## zirconia(210) (polar orthorhombic hafnia structure)–vanadium(110) interface
r²SCAN+rVV10 with HSE06 band edges results
electron injection barrier: 1.15 eV

## erbium monosulfide contact on zinc oxide (101̄0)
r²SCAN with HSE06 band edges results
remark: this method failed its lab check; 4f levels left out
electron injection barrier: -0.18 eV
hole injection barrier: 2.68 eV

## Ta₃Au contact on InGaP₂(110)
r²SCAN with HSE06 band edges results
remark: this method failed its lab check
electron injection barrier: 0.64 eV
hole injection barrier: 1.09 eV

## cubic ScPt₃(100) on a tetragonal barium peroxide (001) substrate
r²SCAN+rVV10 with HSE06 band edges results
remark: this method failed a lab check: a barrier's change between two metals on one substrate
electron injection barrier: -0.11 eV
hole injection barrier: 3.96 eV

## hafnium oxide (210) (polar orthorhombic hafnia structure)–cobalt aluminide (110) interface
r²SCAN+rVV10 with HSE06 band edges results
electron injection barrier: 2.29 eV

## P4/nmm Ta2Se(001) on Fm-3m YN(100)
r²SCAN+rVV10 with HSE06 band edges results
remark: this method failed a lab check: a barrier's change between two metals on one substrate
electron injection barrier: 0.57 eV
hole injection barrier: 0.50 eV

## Zr₃Au contact on gallium phosphide (110)
r²SCAN with HSE06 band edges results
remark: this method failed its lab check
electron injection barrier: 1.21 eV
hole injection barrier: 1.03 eV

## Tl(0001) on Hf-ended SrHfO3(010) (orthorhombic perovskite structure)
r²SCAN+rVV10 with HSE06 band edges results
electron injection barrier: 2.22 eV

## titanium digermanide contact on AlGaN₂(0001)
r²SCAN with HSE06 band edges results
remark: this method failed its lab check
electron injection barrier: 1.41 eV
hole injection barrier: 2.77 eV

## orthorhombic palladium monosilicide (111) on a cubic gallium antimonide (110) substrate
r²SCAN+rVV10 with HSE06 band edges results
remark: this method failed a lab check: a barrier's change between two metals on one substrate
electron injection barrier: 0.58 eV
hole injection barrier: 0.03 eV

## (0001)-oriented Y₃Ge₅ contact on (111)-oriented germanium, with boron substituted for germanium at the interface, 1.2×10¹⁴/cm²
DFT-HSE06 results
remark: an idealized interface; the same calculation in r2SCAN failed its lab check
electron SBH: 0.53 eV
Schottky barrier height for holes: 0.22 eV

## Ti2N on AlN(0001)
r²SCAN with HSE06 band edges results
remark: this method failed its lab check
electron injection barrier: 2.46 eV
hole injection barrier: 3.15 eV

## amorphous Nb0.6Hf0.4O1.4N0.6 on GaN
r²SCAN with hybrid band edges results
remark: a learned potential made the glass; this method failed a lab check: barrier for electrons
conduction-edge offset (barrier for electrons): 0.327 eV

## hexagonal carbon(0001) on a rhombohedral NaInS₂(101̄4) substrate
r²SCAN+rVV10 with HSE06 band edges results
remark: this method failed a lab check: a barrier's change between two metals on one substrate
electron injection barrier: 1.43 eV
hole injection barrier: 1.37 eV

## ScIr2 on AlSb(001)
r²SCAN with HSE06 band edges results
remark: this method failed its lab check
electron injection barrier: 0.84 eV
hole injection barrier: 0.73 eV

## ZrNi₂Ga contact on silicon(110)
r²SCAN with HSE06 band edges results
remark: this method failed its lab check
electron injection barrier: 0.35 eV
hole injection barrier: 0.77 eV

## LaRh3 on 4H-SiC(0001)
r²SCAN with HSE06 band edges results
remark: this method failed its lab check
electron injection barrier: 1.68 eV
hole injection barrier: 1.45 eV

## WIr on Ge(111)
r²SCAN with HSE06 band edges results
remark: this method failed its lab check
electron injection barrier: 0.62 eV
hole injection barrier: 0.03 eV

## gallium replacing silicon at the interface between TiN(001) and Si(001), 1.35×10¹⁴/cm²
DFT-HSE06 results
remark: an idealized interface; the same calculation in r2SCAN failed its lab check
electron SBH: 0.83 eV
Schottky barrier height for holes: 0.32 eV

## Co in place of Ni at the interface of NiSi(101) on Si(111), 1.95×10¹⁴ per cm²
DFT-r2SCAN results
remark: an idealized interface; this method failed its lab check
electron SBH: 0.42 eV
Schottky barrier height for holes: 0.36 eV

## rock-salt terbium arsenide (100) on a monoclinic V₂Se₉(110) substrate
r²SCAN+rVV10 with HSE06 band edges results
remark: this method failed a lab check: a barrier's change between two metals on one substrate; 4f levels left out
electron injection barrier: 0.97 eV
hole injection barrier: 0.56 eV

## a-Sc₀.₈La₀.₂O₁.₀₉N₀.₂₇/gallium nitride gate stack
r²SCAN with hybrid band edges results
remark: a learned potential made the glass; this method failed a lab check: barrier for electrons
conduction-edge offset (barrier for electrons): 1.27 eV

## I4/mmm VNi3(001) on P4/nmm WO3(001)
r²SCAN+rVV10 with HSE06 band edges results
remark: this method failed a lab check: a barrier's change between two metals on one substrate
electron injection barrier: -0.48 eV
hole injection barrier: 2.15 eV

## YIn contact on SiGe(100)
r²SCAN with HSE06 band edges results
remark: this method failed its lab check
electron injection barrier: 0.19 eV
hole injection barrier: 0.84 eV